Simulation summary

DFT (r2SCAN) run on AuCu3-type Sn3Y, (111)-oriented surface, 13.4 Å film finished: surface energy = 0.44 J/m²
DFT (PBEsol) run on PtNiGeSi (Pmn21), (100) surface, 5.2 Å film finished: surface energy = 1.61 J/m²
rSCAN run on Si2Zr (Cmcm), neutral silicon-site vacancy (next to 2 Si and 6 Zr), 30-atom cell, Si-rich (remark: doubtful: it includes the strain energy of another functional's geometry) finished: formation enthalpy = 1.08 eV
r2SCAN+D3(BJ) run on WMoS4 (Pm), neutral S vacancy (site 2 of 4), 36-atom cell, from the pure elements finished: formation enthalpy = 3.35 eV
DFT (LDA) run on CGeSi2 (R3m) finished: density of states within about 0.2 eV of the Fermi energy = 0.236 states/eV per atom, mean magnitude of the group velocity on the Fermi surface = 8.210 10⁵ m/s
DFT (PBEsol) run on ZrCuSiAs (P4/nmm), Hf substituting for Zr, 25% Hf finished: density of states within about 0.4 eV of the Fermi energy = 0.212 states/eV per atom
DFT (PBE) run on ordered Sn0.5Ge0.5C, two-dimensional (2D) nanosheet finished: CBM depth below vacuum = 2.97 eV
WC run on AlIn3Mg2O8 (R-3m), neutral indium-site vacancy, 28-atom cell, from the pure elements (remark: doubtful: it includes the strain energy of another functional's geometry) finished: formation enthalpy = 8.31 eV